Calculated properties

When the reaction La(NMe2)* + 2 Cl* → La vacancy + LaCl2(NMe2)(g) at a top La atom (originally bonded to 8 Cl) on (101̄0)-oriented LaCl₃ surface (simulation cell with a 1.96 nm² cross-section parallel to the surface) is calculated with ωB97M-V//r2SCAN+rVV10 (remark: not checked against measurements), the etch product desorption energy is 5.25 eV. We ran ωB97M-V//r2SCAN+rVV10 on the reaction La(acnac)2* + F* → La vacancy + LaF(acnac)2(g) (acnac = 4-iminopent-2-en-2-olate) at a top La atom (originally bonded to 9 F) on LaF3(0001) (1.33 nm² cell) (remark: not checked against measurements; a state may be metastable) and found that its etch product desorption energy is 5.97 eV. When the reaction Cu(NMe3)2* + Cl* → Cu vacancy + CuCl(NMe3)2(g) at a top Cu atom (originally bonded to 3 Cl) on (110)-oriented CuCl surface (simulation cell with a 1.60 nm² cross-section parallel to the surface) is calculated with HSE06-D3(BJ)//r2SCAN+rVV10 (remark: not checked against measurements; the whole slab distorted, so it may not be the real surface), the etch product desorption energy is 2.36 eV. We ran rev-vdW-DF2//r2SCAN+rVV10 on the reaction ZrI2* + 2 F* → Zr vacancy + ZrF2I2(g) at a top Zr atom (originally bonded to 6 F; already out on the surface, 6.4 Å from its lattice site) on fluorinated m-ZrO₂(1̄11), F areal density 18.0 × 10¹⁴ cm⁻² (surface: rebuilt, cell area: 1.33 nm²) (remark: not checked against measurements; a state may be metastable; the surface has many rebuilt forms, and lower ones may exist; the surface is metastable, as it has a lower form) and found that its etch product desorption energy is 1.94 eV. When the reaction Y(dmae)3* + 3 H* (on O) → Y vacancy holding 3 H + Y(dmae)3(g) (dmae = 2-dimethylaminoethoxide) at a top Y atom (originally bonded to 5 O) on bare bixbyite Y2O3(111) (1.94 nm² cell) is calculated with HSE06-D3(BJ)//r2SCAN+rVV10 (remark: not checked against measurements; a state may be metastable), the etch product desorption energy is 6.97 eV. When the reaction Al(NH2)* + 2 F* → Al vacancy + AlF2(NH2)(g) at a top Al atom (originally bonded to 3 F and 3 O) on fluorinated α-Al2O3(0001), with 10.2 F per nm² (in a rebuilt form of the surface, 1.37 nm² cell) is calculated with ωB97M-V//r2SCAN+rVV10 (remark: not checked against measurements; the surface has many rebuilt forms, and lower ones may exist), the etch product desorption energy is 5.48 eV. When the reaction Co(NMe2)* + Cl* → CoCl(NMe2)(g) at the added Co atom (originally bonded to 4 Cl) on CoCl₂(101̄4) with one added CoCl₂ unit (simulation cell with a 1.49 nm² cross-section parallel to the surface) is calculated with HSE06-D3(BJ)//r2SCAN+rVV10 (remark: not checked against measurements), the etch product desorption energy is 1.94 eV. We ran ωB97M-V//r2SCAN+rVV10 on the reaction GaBr2* + F* → Ga vacancy + GaFBr2(g) at a top Ga atom (originally bonded to 6 F) on six-coordinated surface site of GaF₃(011̄2) (simulation cell with a 2.01 nm² cross-section parallel to the surface) (remark: not checked against measurements; a state may be metastable) and found that its etch product desorption energy is 3.64 eV. We ran RPBE//r2SCAN+rVV10 on the reaction Rh(acac)3* → Rh(acac)3(g) at the added Rh atom (originally bonded to 3 Rh) on Rh(111) carrying one adatom (simulation cell with a 1.55 nm² cross-section parallel to the surface) (remark: not checked against measurements; a state may be metastable; crowded by its periodic images; its electronic state is in doubt; r2SCAN+rVV10's magnetism here may be an artefact) and found that its etch product desorption energy is -1.93 eV. When the reaction Al(en)* + 3 F* → AlF3(en)(g) (en = ethylenediamine) at the added Al atom (originally bonded to 5 F) on α-AlF₃(011̄2) decorated with a single added AlF₃ unit (simulation cell with a 1.92 nm² cross-section parallel to the surface) is calculated with HSE06-D3(BJ)//r2SCAN+rVV10 (remark: not checked against measurements), the etch product desorption energy is 4.05 eV. When the reaction FeCl2* + F* → Fe vacancy + FeFCl2(g) at a top Fe atom (originally bonded to 5 F) on FeF3(01-12) at its fivefold site (1.33 nm² cell) is calculated with ωB97M-V//r2SCAN+rVV10 (remark: not checked against measurements; a state may be metastable), the etch product desorption energy is 4.27 eV. We ran rev-vdW-DF2//r2SCAN+rVV10 on the reaction NiCl2(py)2* + 2 H* (on O) → Ni vacancy holding 2 H + NiCl2(py)2(g) (py = pyridine) at a top Ni atom (originally bonded to 5 O) on bare NiO(100) (1.38 nm² cell) (remark: not checked against measurements; a structure isn't fully relaxed; another spin state is close in energy) and found that its etch product desorption energy is 2.31 eV. When the reaction Si(acac)4* + 4 H* (on O) → Si vacancy holding 4 H + Si(acac)4(g) at a top Si atom (originally bonded to 4 O) on amorphous SiO₂ with 1.4 free OH per nm² (simulation cell with a 1.45 nm² cross-section parallel to the surface) is calculated with r2SCAN+rVV10 (remark: not checked against measurements; a state may be metastable; another Si also takes a fifth neighbour, which the equation doesn't show; one patch of a glass that a learned potential made; the site is in a strained three-membered ring; the surface is metastable, as it has a lower form), the etch product desorption energy is 2.72 eV. We ran HSE06-D3(BJ)//r2SCAN+rVV10 on the reaction Zr(OiPr)4* → Zr vacancy + Zr(OiPr)4(g) at a top Zr atom (originally bonded to 6 F) on ZrF₄(100) in the β phase (simulation cell with a 1.54 nm² cross-section parallel to the surface) (remark: not checked against measurements; a state may be metastable) and found that its etch product desorption energy is 3.93 eV. We ran rev-vdW-DF2//r2SCAN+rVV10 on the reaction Zn(OCH3)2* → Zn(OCH3)2(g) at the added Zn atom (originally bonded to 5 F) on ZnF₂(110) with one added ZnF₂ unit (simulation cell with a 1.65 nm² cross-section parallel to the surface) (remark: not checked against measurements) and found that its etch product desorption energy is 2.36 eV. We ran HSE06-D3(BJ)//r2SCAN+rVV10 on the reaction Ni(hfac)2* → Ni vacancy + Ni(hfac)2(g) at a top Ni atom (originally bonded to 5 F) on NiF2(110) (1.20 nm² cell) (remark: not checked against measurements; a structure isn't fully relaxed; another spin state is close in energy; crowded by its periodic images) and found that its etch product desorption energy is 3.32 eV. We ran HSE06-D3(BJ)//r2SCAN+rVV10 on the reaction Cu(acnac)* + Cl* → Cu vacancy + CuCl(acnac)(g) (acnac = 4-iminopent-2-en-2-olate) at a top Cu atom (originally bonded to 4 Cl) on CuCl2(001) (1.67 nm² cell) (remark: not checked against measurements; a lower magnetic state may exist; its electronic state is in doubt) and found that its etch product desorption energy is 2.10 eV. When the reaction Cu(CO)2* + Br* → Cu vacancy + CuBr(CO)2(g) at a top Cu atom (originally bonded to 3 Br) on (110)-oriented CuBr surface (simulation cell with a 1.78 nm² cross-section parallel to the surface) is calculated with r2SCAN+rVV10 (remark: not checked against measurements; a state may be metastable; the whole slab distorted, so it may not be the real surface), the etch product desorption energy is 1.94 eV. We ran r2SCAN+rVV10 on the reaction In(dmae)* + 2 F* → In vacancy + InF2(dmae)(g) (dmae = 2-dimethylaminoethoxide) at a top In atom (originally bonded to 6 F) on (011̄2)-oriented InF₃ surface (simulation cell with a 1.17 nm² cross-section parallel to the surface) (remark: not checked against measurements) and found that its etch product desorption energy is 4.95 eV. When the reaction Hf(NMe2)* + 3 F* → Hf vacancy + HfF3(NMe2)(g) at a top Hf atom (originally bonded to 6 F) on amorphous HfOF2 (1.39 nm² cell) is calculated with HSE06-D3(BJ)//r2SCAN+rVV10 (remark: not checked against measurements; one site of one small amorphous model), the etch product desorption energy is 2.84 eV. We ran RPBE//r2SCAN+rVV10 on the reaction Ag(TMEDA)* + Cl* → Ag vacancy + AgCl(TMEDA)(g) (TMEDA = tetramethylethylenediamine) at a top Ag atom (originally bonded to 4 Cl) on AgCl(100) (1.81 nm² cell) (remark: not checked against measurements; the whole slab distorted, so it may not be the real surface) and found that its etch product desorption energy is -0.44 eV. We ran r2SCAN+rVV10 on the reaction In(tfac)* + 2 F* → In vacancy + InF2(tfac)(g) (tfac = trifluoroacetylacetonate) at a top In atom (originally bonded to 3 O and 3 F) on F-covered bixbyite In₂O₃(111) with 3.4 F atoms per nm² (simulation cell with a 1.78 nm² cross-section parallel to the surface) (remark: not checked against measurements; a state may be metastable) and found that its etch product desorption energy is 6.07 eV. We ran rev-vdW-DF2//r2SCAN+rVV10 on the reaction Li(CH3COO)* → Li vacancy + Li(CH3COO)(g) at a top Li atom (originally bonded to 5 F) on (100)-oriented LiF surface (simulation cell with a 1.18 nm² cross-section parallel to the surface) (remark: not checked against measurements) and found that its etch product desorption energy is 2.85 eV. We ran ωB97M-V//r2SCAN+rVV10 on the reaction Sn(CH3COO)4* → Sn vacancy + Sn(CH3COO)4(g) at a top Sn atom (originally bonded to 6 F) on (001)-oriented SnF₄ surface (simulation cell with a 1.65 nm² cross-section parallel to the surface) (remark: not checked against measurements) and found that its etch product desorption energy is 4.18 eV. When the reaction Zr(NMe3)2* + 4 F* → ZrF4(NMe3)2(g) at the added Zr atom (originally bonded to 6 F) on β-ZrF₄(100) with one ZrF₄ adunit (simulation cell with a 1.54 nm² cross-section parallel to the surface) is calculated with ωB97M-V//r2SCAN+rVV10 (remark: not checked against measurements), the etch product desorption energy is 2.57 eV. We ran ωB97M-V//r2SCAN+rVV10 on the reaction Ni(DME)* + 2 Cl* → NiCl2(DME)(g) (DME = 1,2-dimethoxyethane) at the added Ni atom (originally bonded to 4 Cl) on NiCl₂(101̄4) with one added NiCl₂ unit (simulation cell with a 1.44 nm² cross-section parallel to the surface) (remark: not checked against measurements) and found that its etch product desorption energy is 1.82 eV. When the reaction Ba(TMEDA)* + 2 F* → Ba vacancy + BaF2(TMEDA)(g) (TMEDA = tetramethylethylenediamine) at a top Ba atom (originally bonded to 7 F) on (111)-oriented BaF₂ surface (simulation cell with a 1.48 nm² cross-section parallel to the surface) is calculated with rev-vdW-DF2//r2SCAN+rVV10 (remark: not checked against measurements), the etch product desorption energy is 5.16 eV. When the reaction Pb(Me2amd)* + F* → Pb vacancy + PbF(Me2amd)(g) (Me2amd = N,N'-dimethylacetamidinate) at a top Pb atom (originally bonded to 7 F) on PbF₂(111) in the β phase (simulation cell with a 1.35 nm² cross-section parallel to the surface) is calculated with HSE06-D3(BJ)//r2SCAN+rVV10 (remark: not checked against measurements; may include a rearrangement of the surface; the vacancy's form may be peculiar to r2SCAN+rVV10), the etch product desorption energy is 2.35 eV. We ran HSE06-D3(BJ)//r2SCAN+rVV10 on the reaction Sn(NH2)4* → Sn vacancy + Sn(NH2)4(g) at a top Sn atom (originally bonded to 5 O and 1 F) on fluorinated rutile SnO₂ (110) facet with 9.3 × 10¹⁴ F atoms/cm² (simulation cell with a 1.29 nm² cross-section parallel to the surface) (remark: not checked against measurements; a state is an ion pair, not a neutral adsorbed molecule; a state may be metastable; sensitive to the slab's thickness) and found that its etch product desorption energy is 4.12 eV.